{"compound": "NaTl-type LiZn", "space_group": "Fd-3m", "method": "LDA (VWN)", "D(E) averaged from about 0.2 eV below to about 0.2 eV above E_F [states/eV per atom]": 0.319, "average Fermi velocity [10⁵ m/s]": 9.805}
{"compound": "orthorhombic HfWTi₂O₈", "space_group": "Pmmm, no. 47", "system": "+1.6% biaxial strain in the (001) plane", "method": "PBEsol", "average volume per atom [A^3/atom]": 11}
{"compound": "orthorhombic TaNbP₂", "space_group": "Imm2, no. 44", "system": "Imm2 order with 17% unlike pairs", "method": "LAK", "remark": "doubtful: it includes the strain energy of another functional's geometry", "E_form [eV atom⁻¹]": -1.0}
{"compound": "tetragonal BaAl₄", "space_group": "I4/mmm, no. 139", "method": "RPBE", "average volume per atom [A^3/atom]": 24}
{"compound": "monoclinic IrCu", "space_group": "C2/m, no. 12", "method": "PBEsol", "average volume per atom [A^3/atom]": 14}
{"compound": "Ba2CaAs2", "space_group": "Cmc21", "system": "+3.6% biaxial strain in the (001) plane", "method": "HSE06@PBE", "calculated lowest direct bandgap [eV]": 1.628}
{"compound": "CdPbSSe", "space_group": "R3m", "method": "PBEsol", "reciprocal of the direction-averaged inverse hole effective mass [m0]": 0.457}
{"compound": "orthorhombic Pd₃Nb₂Te₈", "space_group": "Pbam, no. 55", "method": "r2SCANh", "calculated lowest direct bandgap [eV]": 0.786}
{"compound": "tetragonal HfTiO₄", "space_group": "P-42₁m, no. 113", "method": "B3LYP", "calculated E_gap [eV]": 4.0, "measured": "HfTiO4 (orthorhombic, Pbcn): optical gap 3.42 eV (film, annealed, indirect allowed transition, XPS Hf:Ti 0.38:0.62, optical absorption)"}
{"compound": "BaAu5", "space_group": "P6/mmm", "method": "r2SCAN+D3(BJ)", "E_form [eV atom⁻¹]": -0.5}
{"compound": "Si7C", "space_group": "P-43m", "system": "-4.5% biaxial strain in the (001) plane", "method": "CHGNet 0.3.0 (machine-learned potential)", "strain energy [meV/atom]": 16.50, "direction-averaged in-plane stress σ_ip (positive for tension) [GPa]": -3.690}
{"compound": "monoclinic Na₃Cr₃GeO₈", "space_group": "P2/m, no. 10", "system": "+2% uniaxial strain along [010]", "method": "PBEsol", "longest Cr–X distance (X = first-shell neighbor) [angstrom]": 2.013, "average transverse strain [%]": -0.420}
{"compound": "trigonal In₄Te₂SeS", "space_group": "P3m1, no. 156", "system": "-1.5% biaxial strain in the (0001) plane", "method": "HSE06@PBE", "calculated lowest direct bandgap [eV]": 1.004}
{"compound": "monoclinic Ta₂W₃VC₆", "space_group": "Cm, no. 8", "system": "-3% biaxial strain in the (010) plane", "method": "PET-MAD-S 1.6 (machine-learned potential)", "strain energy [meV/atom]": 35.57, "direction-averaged in-plane stress σ_ip (positive for tension) [GPa]": -18.27}
{"compound": "B6N5P", "space_group": "P-6m2", "method": "r2SCAN+D3(BJ)", "effective mass of electrons [m0]": 0.09}
{"compound": "trigonal BiSbS₂", "space_group": "P3m1, no. 156", "system": "+1.2% biaxial strain in the (0001) plane", "method": "PBE+D3(BJ)", "ε_zz (z normal to the (0001) plane) [%]": -1.450}